Calculated properties

We ran r²SCAN+rVV10 on an isolated sheet of Hf2TaS3Te3 (#8) (number of layers: 1) (remark: doubtful) and found that its workfunction is 4.7 eV.